Computed values

[hybrid DFT (HSE06)] Sr3SbP (space group Pnma, no. 62): calculated direct band gap = 1.64 eV, calculated electronic band gap E_g with SOC included = 1.56 eV, calculated minimum direct band gap with spin-orbit coupling = 1.56 eV
[hybrid DFT (HSE06)] Na2AsBr5 (space group C2, no. 5): calculated direct band gap = 2.51 eV, calculated electronic band gap E_g with SOC included = 2.40 eV
[hybrid DFT (HSE06)] Cs2Ce2PuS6 (space group C2/m, no. 12): calculated direct band gap = 0.89 eV
[hybrid DFT (HSE06)] Y2Se3 (space group P21/m): calculated direct band gap = 2.31 eV, calculated electronic band gap E_g with SOC included = 2.23 eV
[hybrid DFT (HSE06)] RbCu2AuS2 (space group C2/m, no. 12): calculated direct band gap = 2.63 eV, calculated electronic band gap E_g with SOC included = 2.13 eV, calculated minimum direct band gap with spin-orbit coupling = 2.52 eV
[hybrid DFT (HSE06)] NaAlMo2O8 (space group P-3m1, no. 164): calculated direct band gap = 5.42 eV, calculated electronic band gap E_g with SOC included = 5.34 eV [experimental value: NaAlMo2O8 (monoclinic, C2/c): optical gap 4.5 eV (ceramic, diffuse reflectance)]
[hybrid DFT (HSE06)] C10H24GaN3 (space group P-1, no. 2): calculated direct band gap = 5.55 eV, calculated electronic band gap E_g with SOC included = 5.55 eV
[hybrid DFT (HSE06)] LiBa2B5O10 (space group P21/m, no. 11): calculated direct band gap = 6.96 eV, calculated electronic band gap E_g with SOC included = 6.67 eV
[r²SCAN+rVV10] C28H24O4S4 (space group P-1, no. 2): calculated direct band gap = 3.17 eV
[hybrid DFT (HSE06)] CuTcF7 (space group C2/c, no. 15): calculated direct band gap = 2.31 eV
[hybrid DFT (HSE06)] In2ZrI6 (space group R-3, no. 148): calculated direct band gap = 2.05 eV, calculated electronic band gap E_g with SOC included = 1.90 eV, calculated minimum direct band gap with spin-orbit coupling = 1.99 eV
[hybrid DFT (HSE06)] AgMoTeO6 (space group P-31c, no. 163): calculated direct band gap = 1.71 eV
[hybrid DFT (HSE06)] Rb2LiPuCl6 (space group Fm-3m, no. 225): calculated direct band gap = 3.74 eV
[hybrid DFT (HSE06)] Cs4FeO4 (space group P21/c, no. 14): calculated direct band gap = 2.34 eV
[r²SCAN+rVV10] NaGeSe2 (space group P2/m, no. 10): calculated direct band gap = 0.57 eV
[hybrid DFT (HSE06)] ordered Na0.8Li0.2Br (space group R-3m, no. 166): calculated direct band gap = 5.58 eV, calculated electronic band gap E_g with SOC included = 5.40 eV, calculated minimum direct band gap with spin-orbit coupling = 5.40 eV
[hybrid DFT (HSE06)] RbMgUCl6 (space group P-31c, no. 163): calculated direct band gap = 3.21 eV
[hybrid DFT (HSE06)] C20H15N3O (space group P-1, no. 2): calculated direct band gap = 3.76 eV, calculated electronic band gap E_g with SOC included = 3.74 eV
[hybrid DFT (HSE06)] HgInF6 (space group P-1, no. 2): calculated direct band gap = 1.85 eV, calculated electronic band gap E_g with SOC included = 1.74 eV
[hybrid DFT (HSE06)] Ta2NbO6 (space group P42/mnm, no. 136): calculated direct band gap = 1.08 eV
[hybrid DFT (HSE06)] MgInRhO4 (space group P4122, no. 91): calculated direct band gap = 2.88 eV, calculated electronic band gap E_g with SOC included = 2.62 eV
[hybrid DFT (HSE06)] C10H20O2Si (space group P-1, no. 2): calculated direct band gap = 6.82 eV, calculated electronic band gap E_g with SOC included = 6.75 eV
[hybrid DFT (HSE06)] LaPrCr2O8 (space group I-4m2, no. 119) (remark: 4f levels left out): calculated direct band gap = 2.22 eV
[hybrid DFT (HSE06)] BiAlO3 (space group I4/mcm, no. 140): calculated direct band gap = 2.71 eV, calculated electronic band gap E_g with SOC included = 2.19 eV, calculated minimum direct band gap with spin-orbit coupling = 2.23 eV
[hybrid DFT (HSE06)] NiScAlO4 (space group Imma, no. 74): calculated direct band gap = 4.90 eV
[hybrid DFT (HSE06)] RbNbBr6 (space group F-43m): calculated direct band gap = 2.22 eV, calculated electronic band gap E_g with SOC included = 2.12 eV
[GW (G0W0@r²SCAN)] BaAg2O2 (space group I41/amd, no. 141): calculated direct band gap = 3.27 eV, Z_VBM = 0.74, Z factor at the conduction band edge = 0.81, calculated electronic band gap E_g with SOC included = 3.20 eV, calculated minimum direct band gap with spin-orbit coupling = 3.20 eV
[r²SCAN+rVV10] cubic CsK2Sb: calculated direct band gap = 1.71 eV, calculated electronic band gap E_g with SOC included = 1.56 eV [experimental value: band gap 1.0 eV, band gap 1.0 eV (cubic, p-type photocathode)]
[hybrid DFT (HSE06)] C23H27N3O3S (space group P1): calculated direct band gap = 2.06 eV, calculated electronic band gap E_g with SOC included = 2.06 eV
[hybrid DFT (HSE06)] Rb3GdSb2O6 (space group P-3m1, no. 164): calculated direct band gap = 4.11 eV, calculated electronic band gap E_g with SOC included = 3.77 eV
[hybrid DFT (HSE06)] BaSrMgAsP (space group Cmc21, no. 36): calculated direct band gap = 1.74 eV, calculated electronic band gap E_g with SOC included = 1.51 eV
[hybrid DFT (HSE06)] LaTiF6 (space group Immm, no. 71): calculated direct band gap = 3.13 eV